{"formula": "a free-standing (101) film of 8 cation layers cut from polar orthorhombic (Pca21) ZrO2", "case": "polar axis c, with 1 × (OH⁻ added on the positive face and H⁺ added on the negative face) per 37 Å² cell", "xc": "r2SCAN+rVV10", "remark": "not checked against measurements; sensitive to the arrangement of H; the k-mesh can miss a band edge", "ionization potential (IP) on the positive-polarization side [eV]": 6.18, "E_vac − E_VBM at the negative polar surface [eV]": 6.13, "electron affinity of the positive polar surface [eV]": 2.08, "EA (negative polar face) [eV]": 2.02, "calculated bandgap energy (counting any surface states) [eV]": 4.11}
{"formula": "a free-standing (111) film of 8 cation layers cut from polar orthorhombic (Pca21) HfO2", "case": "polar axis c, with 1 × (F⁻ added on the positive face and O replaced by F on the negative face) per 45 Å² cell", "xc": "r2SCAN+rVV10", "remark": "not checked against measurements; the k-mesh can miss a band edge", "ionization potential (IP) on the positive-polarization side [eV]": 7.62, "E_vac − E_VBM at the negative polar surface [eV]": 6.76, "electron affinity of the positive polar surface [eV]": 3.14, "EA (negative polar face) [eV]": 2.28, "calculated bandgap energy (counting any surface states) [eV]": 4.47}
{"formula": "free-standing Hf0.5Zr0.5O2 slab (parent phase: polar orthorhombic Pca21, orientation: (011), cation layers: 8)", "case": "polar axis c, Hf and Zr in alternate planes, with 1 × (O replaced by N on the positive face and O replaced by F on the negative face) per 37 Å² cell", "xc": "one-shot HSE06 on r2SCAN+rVV10 orbitals and geometries", "remark": "this method missed its lab check; the k-mesh can miss a band edge", "IE from the bulk valence band edge (P⁺ face) [eV]": 7.13, "ionization energy from the bulk VBM at the negative polar surface [eV]": 7.31}